DFT results

HSE06 predicts that C6H28N6S6Si2 (#2) has a theoretical bandgap energy of 4.45 eV. PBEsol+D3 predicts that parawollastonite-type CdSiO3 (+1% uniaxial strain along [010]) has an electron effective mass m* of 0.37 m_0. WC predicts that Rb2SnCl4I2 (#139) has a theoretical smallest direct gap of 1.196 eV. MACE-MPA-0 (machine-learned potential) predicts that PbBi3Fe3TiO12 (#146) has a G_Hill of 40.80 GPa, a Young's modulus (Voigt–Reuss–Hill average) of 106.6 GPa, an elastic stiffness coefficient c11 of 206.6 GPa, an elastic stiffness coefficient c12 of 99.69 GPa, an elastic stiffness coefficient c13 of 33.28 GPa and an elastic stiffness coefficient c33 of 128.3 GPa. r2SCAN gives AgCuZnSiTe4 (#82) (remark: without LO-TO splitting) a highest Γ-point phonon frequency of 342 cm⁻¹. HSE06 gives SnCl2F (#139) (remark: doubtful) a hole effective mass (harmonic mean over directions) of 0.493 m_0. BEEF-vdW predicts that HfZr4MoSi4 (#83) (on the lattice of HfTi4MoSi4) has a theoretical bandgap energy of 0.00 eV. r2SCAN+D3(BJ) gives CHF3 (#173) (at 8 GPa) a volume of 8.4 Å³ per atom.